Task: estimate the PBE result for Bi_As (site 1 of 2) in Ga3PAs2 [#156] (under +0.5% of biaxial strain in the (0001) plane ({111} on the underlying cubic axes), 12.5% Bi).
Answer: lattice parameter a 4.025 Å, c lattice constant 9.928 Å, avg. dopant–NN distance (4 neighbors) 2.647 Å and ΔV_atom/V_atom 1.405 %

Q: What does PBE0@PBE give for a (100) slab of LaSi2NbO8 [#119] (10.4 Å film)?
A: The computed band-gap energy is 5.00 eV.

Q: What does vdW-DF2 give for a two-dimensional structure of B6C3SeS2 (remark: doubtful)?
A: The E_vac − E_VBM is 5.08 eV.

Task: estimate the MS2 result for a (100) slab of BaCuTeF [#129] (6.5 Å film).
Answer: electron affinity 2.11 eV

Task: estimate the r2SCAN+D3(BJ)-ATM result for NaLi3H4 [Pm-3m].
Answer: highest zone-center phonon frequency of the computed cell 1193 cm-1 and mixing enthalpy with respect to Fm-3m NaH and Fm-3m LiH 57.93 meV/atom

Task: estimate the LDA result for a two-dimensional structure of boron nitride (BN) [#42] (4 layers).
Answer: electron affinity 2.47 eV
Experimentally, BN (cubic, F-43m) has an electron affinity of -0.3 eV.

Task: estimate the r2SCAN result for the (010) surface of SnS [Pnma] (6.0 Å film) (remark: doubtful: it includes the strain energy of another functional's geometry).
Answer: E_surf 0.43 J/m2

Task: estimate the LDA+U result for a (100) slab of hafnium titanate (HfTiO4) [#119] (3.9 Å film).
Answer: E_vac − E_VBM 7.37 eV

Q: What does HSE06 give for a (110) slab of nantokite (copper(I) chloride) (3.8 Å film)?
A: The E_vac − E_VBM is 5.83 eV.

Q: What does PBEsol give for InAlAs2 [P-3m1]?
A: The near-Fermi-level density of states (DOS, window half-width ≈ 0.2 eV) is 0.378 states/eV per atom and the average electron speed at the Fermi level is 6.646 10⁵ m/s.

Task: estimate the PBEsol result for Ga substituting for Ge (site 2 of 3) in Ge3Si3N8 [Pm] (1 in 6) (remark: doubtful).
Answer: cell spin magnetic moment 0.006 μ_B and maximum spin magnetic moment on a single atom 0.001 μ_B

Task: estimate the PBEsol result for a (10-10) slab of LiCu2Cd [#194] (7.3 Å film).
Answer: mean nearest-neighbor separation 2.463 Å, separation of the film's two opposite outermost atomic planes 5.968 Å and shortest interatomic distance 2.372 Å

Task: estimate the PBE result for the (11-20) surface of TaPbSe2 [P-6m2] (5.2 Å film).
Answer: mean nearest-neighbor separation 2.673 Å, separation of the film's two opposite outermost atomic planes 3.867 Å and shortest interatomic distance 2.497 Å

Task: estimate the PBE result for a (001) slab of Ru2Pt [#71] (4.1 Å film).
Answer: near-Fermi-level density of states (DOS, window half-width ≈ 0.2 eV) 1.720 states/eV per atom

Task: estimate the rSCAN result for a thin film exposing the (001) face of FeCo3 (about 8 Å thick ({111} on the underlying cubic axes), with Cu for the outermost Fe).
Answer: near-Fermi-level density of states (DOS, window half-width ≈ 0.2 eV) 0.868 states/eV per atom, spin polarization ratio near the Fermi energy -66.30 % and maximum spin magnetic moment on a single atom 1.946 μ_B

Task: estimate the LDA result for Ba2CaPbZr4O12 [I4/mmm].
Answer: CBM effective mass 0.51 m_0

Task: estimate the PBEsol result for the (10-10) surface of Si2CGe [P63mc] (14.7 Å film).
Answer: mean nearest-neighbor separation 2.024 Å, separation of the film's two opposite outermost atomic planes 15.17 Å and shortest interatomic distance 1.828 Å

Task: estimate the PBE0@PBE result for a (11-20) slab of CuPt-ordered InGaP2 [#160] (8.0 Å film).
Answer: E_vac − E_VBM 6.05 eV

Q: What does LDA give for a two-dimensional structure of α-gallium germanium telluride (1 layer)?
A: The E_vac − E_VBM is 5.25 eV.

Q: What does PBEsol give for a (110) slab of AgCdSb [#216] (6.9 Å film)?
A: The E_surf is 0.64 J/m2.

Task: estimate the PBEsol result for a (010) slab of β-NaFeO2-type zinc germanium nitride (9.6 Å film).
Answer: electron affinity 4.40 eV

Task: estimate the PBEsol result for a (001) slab of cobalt (Co) [#225] (5.2 Å film).
Answer: magnetization M 1.76 μB/atom

Task: estimate the PBE result for a (110) slab of MnNiAlSi [#216] (6.0 Å film) (remark: doubtful).
Answer: mean nearest-neighbor separation 2.420 Å, separation of the film's two opposite outermost atomic planes 4.619 Å and shortest interatomic distance 2.368 Å

Task: estimate the PBEsol result for a (11-20) slab of MgScGaO4 [#160] (4.9 Å film).
Answer: E_vac − E_VBM 5.62 eV